{"formula": "B at the Rh(111)/TiN(111) coincidence interface with N-terminated TiN", "case": "one solute per 1.00 nm² of interface, lattice-matched at 16:13 surface cells with a 13.9° twist, mismatch strain of -0.4% and -0.4% taken up by TiN", "xc": "RPBE", "remark": "not checked against measurements; an idealized interface, with no sites tried inside the TiN", "minimum segregation energy over all sites, relative to an interstitial site in bulk Rh (negative if bound) [eV]": -0.17}
{"formula": "bare Mo(110)", "case": "tricarbonyl(trimethylenemethane)ruthenium adsorbed on a full inhibitor layer of pyridine (bound by pyridine → C5H4N* + ½ H2; 4.6 per nm²), 1.54 nm² cell", "xc": "r2SCAN+rVV10", "minimum C(molecule)–H(inhibitor) distance [Å]": 2.58, "z-position of the precursor Ru relative to the top heavy atom of the undisturbed layer [Å]": 3.1, "total Bader charge of the adsorbed molecule [e]": -0.01}
{"formula": "the reaction C6H6* + O* → cyclo[CCHCHCHCHCH]* + OH* on Ru(10-11)", "xc": "rev-vdW-DF2", "remark": "not checked against measurements", "ΔrE for separately adsorbed species [eV]": 0.53}
{"formula": "antipolar orthorhombic (Pbca) HfO2 with Al on 6.25% of the cation sites and compensating vacancies on 1.56% of the O sites", "case": "clamped to the polar phase's (111) plane at 0% biaxial strain, in its own lowest orientation, one quasi-random Hf30Al2O63 cell", "xc": "HSE06 on r2SCAN+rVV10 geometries", "remark": "not checked against measurements", "calculated energy band gap (counting any defect levels) [eV]": 5.36}